DFT results

SrPtAl (space group P2₁3, No. 198)
functional: r²SCAN
density of electronic states g(E) within roughly 0.4 eV on either side of the Fermi level: 0.478 states/eV per atom

In5Ga2NSb6 (space group R3m)
functional: r²SCAN
density of electronic states g(E) within roughly 0.4 eV on either side of the Fermi level: 0.122 states/eV per atom

AgAu₃O₄ (space group P1, No. 1)
functional: r²SCAN
density of electronic states g(E) within roughly 0.4 eV on either side of the Fermi level: 0.224 states/eV per atom
energy measured from that of the P1̄ ordering with an unlike-pair fraction of 46%: 2.191 meV/atom

HfZrNb₂Ga₂ (space group I4mm, No. 107)
functional: rMS-RPBEl
density of electronic states g(E) within roughly 0.4 eV on either side of the Fermi level: 0.758 states/eV per atom

TaNb₇N₄ (space group P3m1, No. 156)
functional: r²SCAN
density of electronic states g(E) within roughly 0.4 eV on either side of the Fermi level: 0.434 states/eV per atom

UFe₂Ge₂ (space group I4/mmm, No. 139)
functional: r²SCAN
remark: doubtful
density of electronic states g(E) within roughly 0.4 eV on either side of the Fermi level: 0.800 states/eV per atom
spin polarisation near the Fermi level: -57.34 %
largest atomic spin magnetic moment: 2.751 μ_B

TaFe (space group Pm-3m), spins tetrahedral
functional: WC
density of electronic states g(E) within roughly 0.4 eV on either side of the Fermi level: 0.982 states/eV per atom
largest atomic spin magnetic moment: 1.128 μ_B

Pt₅Ni (space group P4/mmm, No. 123), ferromagnetic (001) planes stacked antiferromagnetically
functional: GGA-PBEsol
density of electronic states g(E) within roughly 0.4 eV on either side of the Fermi level: 1.485 states/eV per atom
largest atomic spin magnetic moment: 0.622 μ_B

Ca₄Au₂O (space group P2₁/m, No. 11)
functional: GGA-PBEsol
density of electronic states g(E) within roughly 0.4 eV on either side of the Fermi level: 0.442 states/eV per atom

In₂PAs (space group P6̄m2, No. 187)
functional: SCAN+rVV10
density of electronic states g(E) within roughly 0.4 eV on either side of the Fermi level: 0.352 states/eV per atom

V₃NiCo₄Si₄ (space group Pm, No. 6)
functional: WC
remark: doubtful
density of electronic states g(E) within roughly 0.4 eV on either side of the Fermi level: 0.924 states/eV per atom
spin polarisation near the Fermi level: 6.02 %
largest atomic spin magnetic moment: 0.968 μ_B

TbPtAs (space group P4₂/mmc, No. 131)
functional: GGA-PBEsol
density of electronic states g(E) within roughly 0.4 eV on either side of the Fermi level: 2.426 states/eV per atom
spin polarisation near the Fermi level: -77.41 %
largest atomic spin magnetic moment: 5.734 μ_B
energy relative to the ordered F4̄3m structure: 352.1 meV/atom

TaSe₅ (space group Cmcm, No. 63), P = 4.5 GPa
functional: vdW-DF-cx
density of electronic states g(E) within roughly 0.4 eV on either side of the Fermi level: 0.341 states/eV per atom

PdGe₂ (space group Cmce, No. 64)
functional: GGA-PBEsol
density of electronic states g(E) within roughly 0.4 eV on either side of the Fermi level: 0.347 states/eV per atom
GH: 35.26 GPa
Young's modulus (Voigt–Reuss–Hill average): 96.34 GPa
Poisson's ratio (Hill): 0.366
longitudinal sound velocity vl (polycrystalline): 4.527 km/s
shear sound speed (polycrystalline): 2.080 km/s

VPt₃S₃Se₅ (space group P3m1, No. 156)
functional: rVV10
density of electronic states g(E) within roughly 0.4 eV on either side of the Fermi level: 0.376 states/eV per atom
spin polarisation near the Fermi level: 50.26 %
GH: 25.98 GPa
Young's modulus (Voigt–Reuss–Hill average): 66.36 GPa
elastic constant C11: 138.6 GPa
elastic constant C12: 55.03 GPa

Ti7Pb4 (space group R-3m), on the lattice of Ti7Sn4
functional: EV93
density of electronic states g(E) within roughly 0.4 eV on either side of the Fermi level: 0.966 states/eV per atom

NbMoO₅ (space group P4/nmm, No. 129)
functional: GGA-PBEsol
density of electronic states g(E) within roughly 0.4 eV on either side of the Fermi level: 0.303 states/eV per atom

Sr₂Cu₂O₅ (space group Pbam, No. 55)
functional: r²SCAN
density of electronic states g(E) within roughly 0.4 eV on either side of the Fermi level: 0.465 states/eV per atom

CaZn (space group Pm-3m)
functional: TPSS
density of electronic states g(E) within roughly 0.4 eV on either side of the Fermi level: 0.690 states/eV per atom

Ta₂Co₉Ni (space group P4/mmm, No. 123)
functional: HISS
remark: doubtful: the cell isn't fully relaxed
density of electronic states g(E) within roughly 0.4 eV on either side of the Fermi level: 0.339 states/eV per atom
spin polarisation near the Fermi level: 20.08 %
largest atomic spin magnetic moment: 2.288 μ_B

Sr₂CaLaNi₈ (space group R3m, No. 160), P = 8 GPa
functional: GGA-PBEsol
density of electronic states g(E) within roughly 0.4 eV on either side of the Fermi level: 0.679 states/eV per atom

NaPdAu3C6N6 (space group P312), at 12 GPa
functional: r²SCAN
remark: doubtful: the average over energy may be far from the value at the Fermi level itself, and can even change the other way
density of electronic states g(E) within roughly 0.4 eV on either side of the Fermi level: 0.334 states/eV per atom

ZrGe5P8 (space group I-4)
functional: OFR2
density of electronic states g(E) within roughly 0.4 eV on either side of the Fermi level: 0.267 states/eV per atom

La₄Ni₃PtO₁₀ (space group P1̄, No. 2), ε_biax = -2% in the (001) plane
functional: GGA-PBEsol
density of electronic states g(E) within roughly 0.4 eV on either side of the Fermi level: 0.188 states/eV per atom
spin polarisation near the Fermi level: -24.84 %
largest atomic spin magnetic moment: 1.265 μ_B

W2VO6 (space group P42/mnm)
functional: HSE
density of electronic states g(E) within roughly 0.4 eV on either side of the Fermi level: 0.084 states/eV per atom
spin polarisation near the Fermi level: 9.08 %
GH: 135.4 GPa
Young's modulus (Voigt–Reuss–Hill average): 350.2 GPa
elastic constant C11: 406.7 GPa
elastic constant C12: 280.6 GPa

Cr₅B₃ (space group I4/mcm, No. 140), ε_biax = +1.5% in the (001) plane
functional: GGA-PBEsol
density of electronic states g(E) within roughly 0.4 eV on either side of the Fermi level: 0.815 states/eV per atom
strain energy per atom: 7.668 meV/atom
mean biaxial stress (tension positive): 9.053 GPa

CoPd2Sb8 (space group P-1)
functional: GGA-PBEsol
density of electronic states g(E) within roughly 0.4 eV on either side of the Fermi level: 0.433 states/eV per atom

Ta₂TiNb₁₂ (space group I4/m, No. 87)
functional: GGA-PBEsol
density of electronic states g(E) within roughly 0.4 eV on either side of the Fermi level: 1.407 states/eV per atom

Ta₂MoWPt₂Al₁₀ (space group Fmm2, No. 42), P = 5 GPa
functional: vdW-DF2
density of electronic states g(E) within roughly 0.4 eV on either side of the Fermi level: 0.441 states/eV per atom

Au₆Pd₂Sn₃Sb (space group Pmm2, No. 25)
functional: DFT-LDA
density of electronic states g(E) within roughly 0.4 eV on either side of the Fermi level: 0.450 states/eV per atom

PrAg7O12 (space group Im-3), +2.25% uniaxial strain along [110]
functional: GGA-PBEsol
density of electronic states g(E) within roughly 0.4 eV on either side of the Fermi level: 0.349 states/eV per atom
strain energy per atom: 2.273 meV/atom
uniaxial stress σ (positive in tension): 2.797 GPa

Ca₂V₃O₈ (space group C2/m, No. 12), ε_biax = +0.75% in the (001) plane
functional: DFT-LDA
density of electronic states g(E) within roughly 0.4 eV on either side of the Fermi level: 0.428 states/eV per atom
spin polarisation near the Fermi level: 95.13 %
largest atomic spin magnetic moment: 1.087 μ_B